Computed values

Formula & Symmetry & System & Functional & Remark & E_surf [J m-2] \\
\hline
ZnSnAsSb(010) surface & Cc, monoclinic & t_film = 12.9 Å & DFT-r2SCAN & - & 0.6 \\
beta-Ni2P2O7(110) surface & - & t_film = 9.9 Å & DFT-r2SCAN & not the ground state & 0.6 \\
LiMnF4(010) surface & P2_1/c, monoclinic & t_film = 7.0 Å & SevenNet-l3i5 (machine-learned potential) & - & 0.3 \\
Mg3VRh4(10-10) surface & R-3m, rhombohedral & t_film = 3.7 Å & HISS & doubtful: it includes the strain energy of another functional's geometry & 2.0 \\
Rb5H3Cl2(010) surface & C2/m, monoclinic & t_film = 8.7 Å & vdW-DF-cx & doubtful: it includes the strain energy of another functional's geometry & 0.3 \\
ordered Hf0.5Ti0.5N(11-20) surface & P6_3/mmc, hexagonal & t_film = 6.1 Å & r2SCAN+SOC & doubtful: it includes the strain energy of another functional's geometry & 2.7 \\
TaNb2Mo3(110) surface & Amm2, orthorhombic & t_film = 7.8 Å & HSE12s & doubtful: it includes the strain energy of another functional's geometry & 3.2 \\
Cr2RhN & R3m & (11-20) surface, 4.0 Å film & DFT-HSE06 & doubtful: it includes the strain energy of another functional's geometry & 2.3 \\
MgRu2Sn2(100) surface & P4/mbm, tetragonal & t_film = 7.4 Å & TM & doubtful: it includes the strain energy of another functional's geometry & 2.1 \\
WCoNi2Si5(11-20) surface & P3m1, trigonal & t_film = 3.7 Å & DFT-PBEsol & - & 1.9 \\
Ca3Pd2Au7(100) surface & C2/m, monoclinic & t_film = 4.5 Å & PET-MAD-S 1.6 (machine-learned potential) & - & 0.9 \\
In2Te(100) surface & C2/m, monoclinic & t_film = 12.9 Å & DFT-HSE06 & doubtful: it includes the strain energy of another functional's geometry & 0.3 \\